{"formula": "the aqueous cleavage of the Si-H bond of SiHF2-H by HF2⁻", "case": "3 further explicit waters, etchant at 1 mol/L, associative path", "xc": "LC-ωPBE-D3(BJ)/SMD//B3LYP-D4", "remark": "this method missed its lab check; in ωB97M-V/SMD it lies below a neighboring minimum, so is no barrier from that side", "ΔG(separated reactants → TS2) for Si–F bond formation with transfer of H at 25 °C [kJ/mol]": 22.5}
{"formula": "aqueous cleavage of the Si-O bond of Si(OH)-O at a corner of the cage Si4O6, whose other corners bear H (a cluster model of SiO2) by HF", "case": "3 extra explicit H2O, [etchant] = 1 M, associative pathway", "xc": "r2SCAN-D4/SMD//B3LYP-D4", "remark": "this method missed its lab check; in ωB97M-V/SMD it lies below a neighboring minimum, so is no barrier from that side", "G_rel of transition state 2 (H transfer and Si–O bond rupture, 25 °C, zero at the isolated reactants) [kJ/mol]": 13.8}
{"formula": "aqueous cleavage of the Si-O bond of Si(OH)2-O in the ring Si(OH)2O(SiH2O) (a cluster model of strained SiO2) by water (helped by H3PO4)", "case": "3 extra explicit H2O, [etchant] = 1 M, associative pathway", "xc": "r2SCAN-D4/SMD//B3LYP-D4", "remark": "this method missed its lab check; in ωB97M-V/SMD it lies below a neighboring minimum, so is no barrier from that side", "Gibbs free energy ΔG at 25 °C of the second transition state, involving cleavage of the Si–O bond and 3 hydrogen transfers, referenced to infinitely separated reactants [kJ/mol]": 4.8}
{"formula": "cleavage of the Ga–P bond by aqueous OH⁻ in the Ga(OH)2(H2O)-PH2 cluster model of GaP", "case": "with 4 extra water molecules treated explicitly, 1 mol L⁻¹ etchant, via hydrolysis", "xc": "PBE0-D3(BJ)/SMD//B3LYP-D4", "remark": "this method missed its lab check; in ωB97M-V/SMD it lies below a neighboring minimum, so is no barrier from that side; includes the metal's uptake of water; the metal may hold too few waters", "Gibbs free energy change from the isolated reactants to the second transition state (hydrogen transfer) at 25 °C [kJ/mol]": 11.6}
{"formula": "aqueous cleavage of the B-O bond of B(OH)2-OPO(OH)2 (a cluster model of borophosphosilicate glass) by water", "case": "3 additional explicit water molecules, pure water, associative mechanism", "xc": "DLPNO-CCSD(T)/CBS//B3LYP-D4 plus ωB97M-V/SMD solvation", "remark": "this method missed its lab check; in ωB97M-V/SMD it lies below a neighboring minimum, so is no barrier from that side", "Gibbs free energy change from the isolated reactants to the second transition state (hydrogen transfer) at 25 °C [kJ/mol]": 9.6}
{"formula": "aqueous-phase silicon–nitrogen bond scission by F⁻ in silicon oxynitride modeled as the Si(OSiH3)(NH2)2-NHSiH3 cluster", "case": "3 extra explicit H2O, [etchant] = 1 M, associative pathway", "xc": "LC-ωPBE-D3(BJ)/SMD//B3LYP-D4", "remark": "this method missed its lab check; in ωB97M-V/SMD it lies below a neighboring minimum, so is no barrier from that side", "Gibbs free energy change from the isolated reactants to the second transition state (hydrogen transfer) at 25 °C [kJ/mol]": 70.0}
{"formula": "aqueous cleavage of the Si-O bond of SiH2(OSiH3)-OSiH3 (a cluster model of hydrogen silsesquioxane) by water (helped by H3PO4)", "case": "3 extra explicit H2O, [etchant] = 1 M, associative pathway", "xc": "LC-ωPBE-D3(BJ)/SMD//B3LYP-D4", "remark": "this method missed its lab check; in ωB97M-V/SMD it lies below a neighboring minimum, so is no barrier from that side", "G_rel of transition state 2 (H transfer and Si–O bond rupture, 25 °C, zero at the isolated reactants) [kJ/mol]": 68.9}
{"formula": "aqueous Si–N cleavage of the SiF3-N(SiH3)2 cluster model of SiN_x with water as the reactant and NH3 as the promoter", "case": "3 extra explicit H2O, [etchant] = 1 M, associative pathway", "xc": "r2SCAN-D4/SMD//B3LYP-D4", "remark": "this method missed its lab check; in ωB97M-V/SMD it lies below a neighboring minimum, so is no barrier from that side", "ΔG‡ of TS2 (2 H transfers) measured from the separated reactants at 25 °C [kJ/mol]": -13.1}
{"formula": "aqueous cleavage of the Si-O bond of Si(OH)2-O in the ring Si(OH)2O(Si(OH)2O)3 (a cluster model of SiO2) by water", "case": "3 additional explicit water molecules, pure water, associative mechanism", "xc": "LC-ωPBE-D3(BJ)/SMD//B3LYP-D4", "remark": "this method missed its lab check; in ωB97M-V/SMD it lies below a neighboring minimum, so is no barrier from that side", "Gibbs free energy change from the isolated reactants to the second transition state (hydrogen transfer) at 25 °C [kJ/mol]": 67.1, "ΔG(isolated reactants → Si–O cleavage TS4) at 25 °C [kJ/mol]": 60.5}
{"formula": "reaction in which water breaks the Si-Cl bond of aqueous SiCl2(OH)-Cl", "case": "3 additional explicit water molecules, pure water, associative mechanism", "xc": "PBE0-D3(BJ)/SMD//B3LYP-D4", "remark": "this method missed its lab check; in ωB97M-V/SMD it lies below a neighboring minimum, so is no barrier from that side", "Gibbs free energy change from the isolated reactants to the second transition state (hydrogen transfer) at 25 °C [kJ/mol]": 13.2}
{"formula": "the aqueous cleavage of the Ge-Si bond of GeH2(SiH3)-SiH3 (a cluster model of SiGe) by water", "case": "3 further explicit waters, in pure water, direct path with no adduct", "xc": "ωB97M-V/C-PCM//B3LYP-D4", "remark": "this method missed its lab check; in ωB97M-V/SMD it lies below a neighboring minimum, so is no barrier from that side", "ΔG‡ of TS2 (2 H transfers) measured from the separated reactants at 25 °C [kJ/mol]": 194.6}
{"formula": "hydrolysis of the Si–C bond of Si(CH3)3-CH3 (a low-k organosilicate cluster model) in aqueous solution", "case": "3 further explicit waters, in pure water, dissociative path", "xc": "ωB97M-V/C-PCM//B3LYP-D4", "remark": "this method missed its lab check; no saddle was found, so a constrained structure stands in for it", "ΔG(separated reactants → TS2) for Si–O bond formation with transfer of H at 25 °C [kJ/mol]": 232.7}
{"formula": "the aqueous cleavage of the Si-O bond of SiH(OSiH3)2-OSiH3 (a cluster model of hydrogen silsesquioxane) by H3PO4", "case": "3 further explicit waters, etchant at 1 mol/L, associative path", "xc": "ωB97M-V/C-PCM//B3LYP-D4", "remark": "this method missed its lab check; in ωB97M-V/SMD it lies below a neighboring minimum, so is no barrier from that side", "G_rel of transition state 2 (H transfer and Si–O bond rupture, 25 °C, zero at the isolated reactants) [kJ/mol]": 68.9}
{"formula": "H3PO4 attack on a Si(OSiH3)2F-OSiH3 cluster representing SiO2 with Si–O bond rupture in aqueous medium", "case": "3 extra explicit H2O, [etchant] = 1 M, associative pathway", "xc": "LC-ωPBE-D3(BJ)/SMD//B3LYP-D4", "remark": "this method missed its lab check; in ωB97M-V/SMD it lies below a neighboring minimum, so is no barrier from that side", "Gibbs free energy change from the isolated reactants to the second transition state (hydrogen transfer) at 25 °C [kJ/mol]": 51.1, "Gibbs free energy of TS3 (Si-O bond cleavage) relative to the separated reactants at 25 °C [kJ/mol]": 56.7}
{"formula": "aqueous reaction of HCl with NbO(OH)2-NHNbO(OH)2 (a model cluster for the oxidised surface of niobium nitride) that breaks the Nb–N bond", "case": "with 3 extra waters treated explicitly, 1 mol L⁻¹ preassembled etchant, metal first coordinates the incoming group", "xc": "r2SCAN-D4/SMD//B3LYP-D4", "remark": "this method missed its lab check; no saddle was found, so a constrained structure stands in for it; includes the metal's uptake of water; the metal may hold too few waters; forms with a further bridge, which can be much lower, were left out", "ΔG(isolated reactants → transition state 2) for cleavage of the Nb–N bond at 25 °C [kJ/mol]": -51.6}
{"formula": "Ge–O scission by 2 HF(aq) in the Ge(OH)3-OGe(OH)3 cluster representing GeO2", "case": "3 more waters included explicitly, 1 mol dm⁻³ etchant with its components already associated, proceeds associatively", "xc": "ωB97M-V/C-PCM//B3LYP-D4", "remark": "this method missed its lab check; in ωB97M-V/SMD it lies below a neighboring minimum, so is no barrier from that side", "Gibbs free energy change from the isolated reactants to the second transition state (hydrogen transfer) at 25 °C [kJ/mol]": 13.0}